Simulation summary

Calculations on a neutral hafnium-on-silicon antisite defect (6-fold site) in monoclinic Hf3Si3P8 (space group C2, monoclinic) (pure-element reservoirs, 28-atom supercell) with r2SCAN yield a ΔEf of -2.69 eV. Calculations on orthorhombic GaIn2As2Sb (space group Imm2, orthorhombic) with PBE yield a lattice constant a of 4.378 angstrom, a b-axis lattice constant of 13.07 angstrom, a c-axis length of 6.196 angstrom, a calculated density of 5.348 g/cm^3, a mean nearest-neighbour distance of 2.592 angstrom and a minimum nearest-neighbour distance of 2.507 angstrom. With LDA, we obtain for triclinic CuAgRhCo (space group P1, triclinic) (remark: doubtful: it includes the strain energy of another functional's geometry) an enthalpy of mixing ΔH_mix from the Cm end members Co2AgCu and Rh2AgCu of 1.075 meV/atom. With PBE, we obtain for orthorhombic W2VTiO10 (space group Pmm2, orthorhombic) an average volume per atom of 12.3 Å3/atom. Calculations on a 2D form of tetragonal Bi2OS2 (space group P4/nmm, tetragonal) (2L) with optB88-vdW yield an electron affinity χ of 4.61 eV. Calculations on a neutral titanium monovacancy (site 1 of 2) in monoclinic Ti4HfN5 (space group C2/m, monoclinic) (supercell size: 30 atoms) with PBE yield a density of states within about 0.4 eV of the Fermi energy of 0.315 states/eV per atom. With PBEsol, we obtain for a neutral platinum monovacancy in tetragonal AgZnPt2 (space group P4/mmm, tetragonal) (pure-element reservoirs, 32-atom supercell) a ΔEf of 1.36 eV. With r2SCAN, we obtain for perovskite barium stannate a calculated bandgap energy of 1.42 eV. In the lab, BaSnO3 (Pm-3m) shows a band gap of 3.1 eV (perovskite). With PET-OMAD-S (machine-learned potential), we obtain for Ca2GaSb (space group Amm2) a ΔEf of -0.74 eV atom⁻¹. Calculations on a neutral sulfur monovacancy in hexagonal tungsten disulfide (space group P6_3/mmc, hexagonal) (24-site supercell, μ_W at the W-rich limit) with LDA (remark: doubtful: it includes the strain energy of another functional's geometry) yield a ΔEf of 2.06 eV. Calculations on a (010) slab of monoclinic Ni2PI (space group Cm, monoclinic) (3.7 Å thick layer) with LDA (remark: doubtful: it includes the strain energy of another functional's geometry) yield a surface energy of 0.60 J/m². With MACE-MPA-0+D3(BJ) (machine-learned potential), we obtain for a 2D form of rhombohedral Sb2SeTe2 (space group R3m, rhombohedral) (1L) a cleavage energy Ecl of 0.51 J/m². With PW91, we obtain for a (111) slab of face-centered cubic palladium (17.9 Å thick layer) (remark: doubtful: it includes the strain energy of another functional's geometry) a surface energy of 1.29 J/m². Measurements on Pd (fcc, Fm-3m) find a mean surface energy of 2.1 J/m². Calculations on a (10-10) slab of wurtzite aluminum nitride (5.4 Å thick layer) with PET-OMat-S (machine-learned potential) yield a surface energy of 1.98 J/m². With PBE, we obtain for molybdenum-site iron (site 2 of 2) in orthorhombic Mo3WS8 (space group Imm2, orthorhombic) (substitution level 1/6) a net magnetic moment of the simulation cell (spin only) of 2 μ_B and a largest local spin magnetic moment μ_spin of 1.929 μ_B. With PBEsol, we obtain for the (110) surface of BeFeNiSi (space group F-43m) (9.5 Å film) (remark: doubtful) a vacuum work function of 5.15 eV. Calculations on tellurium-site bismuth (site 2 of 2) in rhombohedral IrSeTe (space group R3, rhombohedral) (substitution level 1/8) with PET-OMAD-S (machine-learned potential) yield an energy of substitution of -0.20 eV. With PBEsol+D3(BJ), we obtain for In4GaSb5 (space group Imm2) a ΔEf of -0.01 eV atom⁻¹. With BLYP, we obtain for a (001) slab of monoclinic trinickel tetraselenide (10.5 Å thick layer) a vacuum work function of 4.84 eV. With PBE, we obtain for a (100) slab of monoclinic ReNbSi4 (space group C2/m, monoclinic) (4.0 Å thick layer) a mean nearest-neighbour distance of 2.556 angstrom, a distance between the top and bottom atomic planes of the slab of 2.525 angstrom and a minimum nearest-neighbour distance of 2.524 angstrom. Calculations on a neutral germanium monovacancy in tetragonal GeSi5 (space group I-4m2, tetragonal) (30-site supercell, μ_Ge at the Ge-rich limit) with PBE (remark: doubtful: it includes the strain energy of another functional's geometry) yield a ΔEf of 3.26 eV. Calculations on W substituting for Nb in YNbO4 (space group P2/c) (1 in 4) with PBEsol yield an energy of substitution of 3.08 eV. Calculations on nitrogen-site carbon (next to 2 Sc and 4 Zr) in cubic ScZr3N4 (space group Pm-3m, cubic) (substitution level 1/16) with PBE yield an energy of substitution of 1.73 eV. Calculations on B3 aluminum phosphide with PBEsol yield an incompressibility of 87 GPa. Measurements on it find a bulk modulus of 95 GPa. Calculations on orthorhombic IrNiCoSi6 (space group Imm2, orthorhombic) with PBEsol yield a ΔEf of -0.55 eV atom⁻¹. With PBE, we obtain for a sheet of GeTe a lattice constant a of 4.225 angstrom, a b-axis lattice constant of 4.375 angstrom, a mean nearest-neighbour distance of 2.727 angstrom, a separation of the outermost nuclei along the surface normal of 3.057 angstrom and a Te–neighbour distance averaged over the 3 closest atoms of 2.824 angstrom. With PET-OMat-S (machine-learned potential), we obtain for a neutral lithium monovacancy (site 1 of 2) in trigonal AgLi (space group P3m1, trigonal) (36-site supercell, μ_Ag at the Ag-rich limit) a ΔEf of 0.52 eV. With PBE, we obtain for orthorhombic CoCd3SeS3 (space group Amm2, orthorhombic) an effective mass of electrons of 2.81 m₀. Calculations on a (11-20) slab of rhombohedral ZnMgSe2 (space group R3m, rhombohedral) (12.4 Å thick layer) with HSE06@PBE yield an electron affinity χ of 3.65 eV. With PBEsol, we obtain for tellurium-site chlorine in rhombohedral In2CTe (space group R3m, rhombohedral) (substitution level 1/7) (remark: doubtful) a density of states within about 0.4 eV of the Fermi energy of 0.151 states/eV per atom. With PBEsol, we obtain for monoclinic GaInN2 (space group Cm, monoclinic) a minimum nearest-neighbour distance of 1.923 angstrom. Calculations on aluminum-site tin (site 1 of 7) in tetragonal Al11W2Ti3 (space group P4mm, tetragonal) (Sn doping level: 9.09%) with rSCAN yield a density of states within about 0.4 eV of the Fermi energy of 0.423 states/eV per atom.